| compound | space group | case | method | remark | result |
|---|---|---|---|---|---|
| monoclinic Pd₃AuZn | C2/c, no. 15 | (001) surface, 9.0 Å slab | SG4 | doubtful: it includes the strain energy of another functional's geometry | surface energy 1.43 J/m² |
| tetragonal ordered InP₀.₈As₀.₂ | I4̄, no. 82 | - | PET-OMat-S (machine-learned potential) | - | bulk modulus 56 GPa |
| hexagonal TaMo₃S₆Se₂ | P6̄m2, no. 187 | chlorine-for-sulfur substitution (site 3 of 3), 1 of 18 replaced | GFN1-xTB (tight binding) | doubtful: it relaxed to a cell whose proportions differ from the given one's by over 8% | density of states within about 0.4 eV of the Fermi level 0.348 states/eV per atom |
| rhombohedral ordered Mg₀.₈Cd₀.₂Te | R3m, no. 160 | neutral vacant tellurium site (site 1 of 5), 30 atoms per supercell, pure elements as reference | HSE06 | - | formation energy 3.58 eV |
| monoclinic KGdPdO₃ | C2/m, no. 12 | neutral palladium self-interstitial, supercell size: 36 atoms | PBEsol | - | net spin moment of the cell 42 μB; largest spin moment on one atom 6.843 μB |
| tetragonal Ta₄Mn₅Al | P4/mmm, no. 123 | neutral vacant tantalum site (8-fold site), supercell size: 40 atoms | SOGGA | doubtful: the result may owe much to the strain of another method's geometry | net spin moment of the cell 11.3 μB; largest spin moment on one atom 1.563 μB |
| cubic Cs₂KMoCl₆ | Fm3̄m, no. 225 | - | HSE06 | - | formation energy -1.77 eV per atom |
| rhombohedral Ca₂LaN₂ | R3̄m, no. 166 | - | r²SCAN | - | formation energy -1.13 eV per atom |
| tetragonal KNbO₃ | - | germanium-for-niobium substitution, 1 of 8 replaced | optB88-vdW | doubtful: it includes the strain energy of another functional's geometry | substitution energy 6.58 eV |
| PbO | P212121 | In substituting for Pb (site 2 of 2), 1 in 16 | r2SCAN+rVV10 | - | net spin moment of the cell 1 μB; largest spin moment on one atom 0.117 μB |
| tetragonal In₂CuMnS₄ | I4̄2m, no. 121 | - | HSEsol | - | largest spin moment on one atom 4.236 μB |
| rhombohedral ordered AlP₀.₄As₀.₄Sb₀.₂ | R3m, no. 160 | carbon-for-phosphorus substitution (site 1 of 2), 1 of 8 replaced | r²SCAN | doubtful: the moment doesn't fit the electron count, so bands are partly filled on this k-mesh | net spin moment of the cell 0.556 μB; largest spin moment on one atom 0.065 μB |